Simulation summary

an N dangling bond (backed by three Ga) with S in place of the N near the interface of SiO2 on the polar faces of GaN, 1.0 Å into the GaN from interface 2, the N face, (000-1), of GaN against SiO2 / HSE06 (remark: one site in one model; shallow levels aren't counted) / sole stable charge state within the GaN band gap 0.00 e